Crystal & Symmetry & System & Functional & Remark & Result & measured \\
\hline
BaLiAs & No. 187 & -1.2% biaxial strain in the (0001) plane & DFT-PBE & without LO-TO splitting & highest zone-center phonon frequency 356 cm-1 & - \\
ordered GaP$_{0.625}$As$_{0.375}$ & No. 6 & - & GFN1-xTB (tight binding) & - & volume 23.0 Å³/atom & - \\
In$_6$MoTa & No. 123 & +1.5% biaxial strain in the (100) plane, other dimensions held & SevenNet-l3i5 (machine-learned potential) & - & energy relative to the unstrained cell 5.890 meV/atom; mean in-plane stress, positive in tension 2.870 GPa & - \\
ZnBC & No. 187 & - & PET-OMat-S (machine-learned potential) & - & volume 10.0 Å³/atom & - \\
ordered Sn$_{0.1}$Ge$_{0.9}$ & No. 44 & -1% biaxial strain in the (100) plane & MACE-MPA-0 (machine-learned potential) & - & volume 24.1 Å³/atom & - \\
BiMgNa & No. 129 & - & PET-OMAD-S (machine-learned potential) & - & formation energy -0.42 eV/atom & - \\
AlAg$_3$Co$_2$ & No. 10 & - & DFT-PBEsol & - & density 9.220 g/cm³; mean distance to the nearest neighbour 2.558 Å; lattice constant a 4.641 Å; lattice constant b 2.741 Å; lattice constant c 6.717 Å; β of the conventional cell 99.13 ° & - \\
ordered Cd$_{0.875}$Zn$_{0.125}$Se & No. 156 & - & DFT-r2SCAN & - & volume 28.1 Å³/atom & - \\
marcasite-type FeP2 & Pnnm & - & GW (G0W0 from PBE) & - & calculated band gap 0.50 eV & band gap = 0.4 eV (C18) \\
Cd2SSe & - & sheet & DFT-PBEsol & without LO-TO splitting & highest zone-center phonon frequency 231 cm-1 & - \\
AlGa$_2$BP$_4$ & No. 6 & - & HSE06@PBE & - & calculated smallest direct gap 1.527 eV & - \\
Rb2MoO4 & Fd-3m & - & DFT-PBE & - & calculated smallest direct gap 4.331 eV & - \\
WTe2 & - & sheet, on the lattice of SnTe2 & DFT-PBE & doubtful: the average over energy may be far from the value at the Fermi level itself, and can even change the other way & density of states within about 0.2 eV of the Fermi level 0.998 states/eV per atom & - \\
tetragonal strontium hafnium oxide & - & - & DFT-PBEsol & - & density 7.763 g/cm³; mean distance to the nearest neighbour 2.170 Å; lattice constant a 5.708 Å; mean distance from the Hf site to its 6 nearest neighbours 2.065 Å & SrHfO3 (perovskite): density = 7.74 g/cm³ (from unit-cell volume) \\
ordered Mg$_{0.5}$Cd$_{0.5}$Cl$_2$ & - & 2D sheet, +1.5% biaxial strain in its plane & HSE06@PBE & - & calculated band gap 5.69 eV & - \\
face-centered cubic elemental silver & - & - & PW91 & - & density of states within about 0.2 eV of the Fermi level 0.258 states/eV per atom; mean Fermi velocity 14.48 10⁵ m/s & - \\
LiSbO2 & Pmma & +1% biaxial strain in the (001) plane & DFT-PBE & - & lattice constant a 4.256 Å; lattice constant b 4.340 Å; lattice constant c 6.218 Å; density 4.646 g/cm³; mean distance to the nearest neighbour 2.035 Å; shortest distance from Sb to its first shell of neighbours 2.132 Å & - \\
antiperovskite InCo$_3$N & - & - & PET-OMat-S (machine-learned potential) & - & formation energy -0.07 eV/atom & - \\
Al$_2$NP & No. 160 & +1.5% biaxial strain in the (0001) plane, other dimensions held & DFT-PBE & - & calculated band gap 0.00 eV & - \\
Sn$_2$SiGe$_3$ & No. 8 & +1% uniaxial strain along [010] & DFT-r2SCAN & - & density of states within about 0.4 eV of the Fermi level 0.078 states/eV per atom; energy relative to the unstrained cell 0.766 meV/atom; uniaxial stress, positive in tension 1.041 GPa & - \\
Ti$_3$MnO$_4$F$_6$ & No. 225 & - & PBE+U & - & lattice constant a 10.32 Å & - \\
GeSb2Te4 & - & sheet & HSE03 & - & calculated smallest direct gap 0.972 eV & - \\
MgGe2O3 & P4mm & - & DFT (LDA) & - & calculated band gap 0.77 eV & - \\
LiSb$_2$NbO$_6$ & No. 99 & - & PBE+D3(BJ) & - & density 5.059 g/cm³; mean distance to the nearest neighbour 2.037 Å; lattice constant a 3.878 Å; lattice constant c 9.591 Å; mean distance from the Li site to its 4 nearest neighbours 2.106 Å & - \\
ordered Hf$_{0.75}$Ti$_{0.25}$S$_{0.25}$Se$_{1.75}$ & - & 2D sheet, +2% biaxial strain in its plane & DFT-PBEsol & - & electron affinity 5.34 eV & - \\
Si$_6$GeC$_5$ & No. 157 & -2% biaxial strain in the (0001) plane & DFT-PBE & - & lattice constant a 5.485 Å; lattice constant c 5.339 Å; density 3.596 g/cm³; mean distance to the nearest neighbour 1.929 Å; shortest distance from Ge to its first shell of neighbours 2.247 Å; longest distance from Ge to its first shell of neighbours 2.288 Å & - \\
Al$_2$Sn & No. 139 & on the lattice of GaAl2 & LAK & - & density of states within about 0.2 eV of the Fermi level 0.386 states/eV per atom & - \\
ZrHf$_2$SiO$_8$ & No. 25 & - & DFT-PBEsol & - & volume 10.5 Å³/atom & - \\
Zr$_2$SnBaO$_6$ & No. 38 & - & DFT-PBEsol & without LO-TO splitting & highest zone-center phonon frequency 717 cm-1 & - \\
Ti$_5$Ge$_3$ & No. 193 & +1.5% uniaxial strain along [0001] & DFT-PBEsol & - & density of states within about 0.4 eV of the Fermi level 0.757 states/eV per atom; energy relative to the unstrained cell 2.780 meV/atom; uniaxial stress, positive in tension 3.685 GPa & - \\
SiO2 & P6222 & -3% biaxial strain in the (0001) plane & MACE-MPA-0+D3(BJ) (machine-learned potential) & - & energy relative to the unstrained cell 11.64 meV/atom; mean in-plane stress, positive in tension -4.479 GPa & - \\
ordered W$_{0.5}$Mo$_{0.5}$S$_2$ & - & 2D sheet, -1.5% uniaxial strain along a shortest lattice vector & DFT-PBE & - & transverse strain in the plane 0.338 % & - \\